{"formula": "one Ge adatom on a diamond(111) surface whose top C atoms each carry one H", "xc": "r²SCAN+rVV10", "remark": "not checked against measurements", "energy of adsorption from the free atom (negative for stable adsorption) [eV]": -0.516}
{"formula": "Ir(hfac)(CO)2 adsorbed on Ir(211) precovered with 5.5 H per nm²", "case": "1.82 nm² cell, hfac: hexafluoroacetylacetonate", "xc": "RPBE//rev-vdW-DF2", "remark": "the same calculation in rev-vdW-DF2 missed its lab check on clean surfaces", "ΔE_ads (negative for stable adsorption) [eV]": -0.20}
{"formula": "HfSiO4", "sg": "I41/amd", "case": "F on O's site next to F on O's site, charge +1, spin 1/2, about C2 symmetry, nucleus: O with 1 Si at 1.63 Å and 2 Hf at 2.13 to 2.24 Å, 3.41 Å from the atom with the most spin, mean of 2 alike", "xc": "hybrid DFT (HSE06)", "remark": "this charge is never the stable one", "isotropic ¹⁷O hyperfine constant A_iso [MHz]": -12.3, "anisotropic ¹⁷O hyperfine coupling constant b (A∥ = a + 2b) [MHz]": -2.44, "¹⁷O nuclear quadrupole coupling e²Qq/h [MHz]": -2.57, "nuclear quadrupole coupling asymmetry η": 0.89, "∫(ρ↑ − ρ↓) dV over the atom's Voronoi cell [electrons]": 0.032, "net s-electron spin within the atom's projector augmented-wave sphere [electrons]": 0.001}
{"formula": "2H-MoSe2", "sg": "P63/mmc", "case": "interstitial Cr", "xc": "hybrid DFT (HSE06)", "remark": "a lower state may be missing; a charge may not be stable; this method missed its lab check", "q_max (stable charge states) [e]": 2}